Calculated properties

formula & symmetry & system & theory & remark & result \\
\hline
tetragonal Pt2CoCr(100) slab & I4/mmm, tetragonal & 5.6 Å film & LDA & not the ground state & computed electronic band gap 0.00 eV \\
rhombohedral RhYH6 & R-3m, rhombohedral & substitutional Ba impurity at the Y site, 1 in 4 & HSE06 & doubtful: it includes the strain energy of another functional's geometry & substitution energy 2.82 eV \\
Ti2Pt9In & P4/mmm & - & r2SCAN+rVV10 & - & average DOS within approximately ±0.4 eV of the Fermi level 0.394 states/eV per atom \\
hexagonal Zn3PdPt2Zr3(10-10) slab & P-62m, hexagonal & 6.2 Å film & r²SCAN & - & mean nearest-neighbour distance 2.636 Å; film thickness measured between the outermost atomic centers 4.552 Å; shortest nearest-neighbor distance 2.552 Å \\
GaAl2C & P63/mmc & Si substituting for Ga, 25% Si & PBEsol & - & average DOS within approximately ±0.4 eV of the Fermi level 0.230 states/eV per atom \\
CaMo6Te6 & P-6 & neutral Ca-on-Mo antisite (site 1 of 2), 26-atom cell, from the pure elements & PBEsol & - & formation enthalpy 0.57 eV \\
ZnAuPd2 & - & (110)-cut slab, about 9 Å thick, with Ag for the outermost Au & HSE06 & - & average DOS within approximately ±0.2 eV of the Fermi level 0.191 states/eV per atom \\
V5Si & Cmmm & - & r2SCAN+D3(BJ)-ATM & - & volume per atom 12.9 Å³/atom \\
orthorhombic GaInZn2Sr & Imm2, orthorhombic & - & MACE-MPA-0 (machine-learned potential) & - & bulk modulus K 44 GPa \\
orthorhombic Cu4Hf3Si4 & Immm, orthorhombic & - & PBEsol & - & average DOS within approximately ±0.4 eV of the Fermi level 0.388 states/eV per atom \\
rhombohedral Zn2Cd2Se3Te(11-20) slab & R3m, rhombohedral & 4.2 Å film & PBEsol & - & ionization energy 5.65 eV \\
L12 Pt3Mn(311) slab & - & 5.8 Å film & PBEsol & - & magnetic moment per atom 1.11 μB/atom \\
cubic NiPdSb & F-43m, cubic & substitutional Pb impurity at the Sb site, 1 in 8 & r²SCAN & - & substitution energy 0.74 eV \\
cubic Laves phase Cr2Nb & - & - & TPSS & - & average DOS within approximately ±0.4 eV of the Fermi level 1.117 states/eV per atom \\
PbFe2HfO6 & Pmn21 & - & PBEsol & not the ground state; doubtful & frequency of the lowest Γ-point optical mode (negative values denote imaginary frequencies) -207.9 cm⁻¹ \\
rhombohedral CuAg2Co2(11-20) slab & R3m, rhombohedral & 5.3 Å film & r²SCAN & - & average DOS within approximately ±0.2 eV of the Fermi level 0.476 states/eV per atom; maximum local spin moment 2.098 μB \\
rocksaline MoMgN2 & - & substitutional Pt impurity at the Mg site, 1 in 8 & HSE06 & - & computed largest energy gap near the Fermi level 0.404 eV; computed occupied-unoccupied gap 0.000 eV \\
orthorhombic silicon disulfide & Ibam, orthorhombic & substitutional Mg impurity at the Si site, 1 in 12 & rVV10 & - & computed largest energy gap near the Fermi level 2.272 eV; computed occupied-unoccupied gap 0.000 eV \\
rhombohedral BiSbSeTe2 & R-3m, rhombohedral & freestanding sheet, 3 layers & rev-vdW-DF2 & - & hole conductivity effective mass (directional harmonic mean) 0.355 m_e \\
In2Ga3P3S3 & Pmm2 & - & PBEsol & - & bulk modulus K 47 GPa \\
monoclinic Al3GaInSb5 & Cm, monoclinic & - & rSCAN & - & computed largest energy gap near the Fermi level 0.983 eV; computed occupied-unoccupied gap 0.983 eV \\
orthorhombic InTi3O & Cmcm, orthorhombic & - & PBEsol & - & ΔHf -1.25 eV atom⁻¹ \\
monoclinic Sc6As2S(110) slab & C2/m, monoclinic & 7.0 Å film & r²SCAN & - & surface energy 1.48 J/m^2 \\
Zn2Ti3O & - & (001)-cut slab, about 8 Å thick (on the ordered crystal's own axes) & PBEsol+DMFT & - & maximum PM-phase persistent d-shell moment 0.533 μB; largest instantaneous d-shell magnetic moment 1.758 μB; quasiparticle mass enhancement 1/Z 1.409 \\
Ti5MnIr6 & P2/m & (001) surface, 6.6 Å film & PBEsol & not the ground state & electron work function 4.58 eV \\
monoclinic Bi5As3Te6 & Pm, monoclinic & - & PBEsol & - & ΔH_mix relative to Bi4Te3 (R-3m) and As4Te3 (R-3m) 41.30 meV per atom \\
Pd3In & Pm-3m & - & AM05 & - & average DOS within approximately ±0.4 eV of the Fermi level 0.778 states/eV per atom \\
rhombohedral SnPb3S3Se(11-20) slab & R3m, rhombohedral & 6.3 Å film & r²SCAN & doubtful: the cell's symmetry or starting geometry may have kept it from a lower structure & computed min. direct gap 0.813 eV \\
Mg5LaAg4 & P4/mmm & - & r²SCAN & - & volume per atom 20.4 Å³/atom \\
orthorhombic ZnCd4STe4(100) slab & Imm2, orthorhombic & 4.4 Å film & r²SCAN & - & conduction band minimum below the vacuum level 3.47 eV \\
rhombohedral Al2Pt7CaBa2 & R-3m, rhombohedral & neutral Pt-on-Al antisite, 48-atom cell, from the pure elements & HSE06 & doubtful: it includes the strain energy of another functional's geometry & formation enthalpy 2.16 eV \\
orthorhombic Cu2La2O5(010) slab & Pbam, orthorhombic & 5.2 Å film & TM & doubtful & electron work function 4.04 eV \\